(101) surface of α-cristobalite SiO2 with 4.9 Q³ silanols per nm², reaction O-Zr(NEtMe)3* + H2O + H2O → O-Zr(NEtMe)2(OH)* + HNEtMe + H2O (co-reactant's ligand exchange; following O-H* + Zr(NEtMe)4 → O-Zr(NEtMe)3* + HNEtMe; the grafted Zr is bonded to one O and one OH of the surface), 1.63 nm² supercell / r2SCAN+rVV10 (remark: this method missed its lab check on barriers; a barrierless path may exist; other bonds change too) / activation barrier (from the adsorbed state) 0.36 eV / transition-state energy (relative to the separated reactants) -1.01 eV / reverse barrier (from the adsorbed products) 1.11 eV / overall barrier (largest rise from any state to a later one, desorption included) 0.53 eV